How well do first-principles methods describe Mg3Ni20P6 (Fm-3m)?

Lattice constant a
- calculated, DFT (PBE): 11.09 Å
- experiment: 11.113 Å (C6Cr23 type)